Calculated properties

With r2SCAN+D3(BJ), we obtain for PF3 (P63) (at 3 GPa) an average volume per atom of 13.4 Å^3/atom.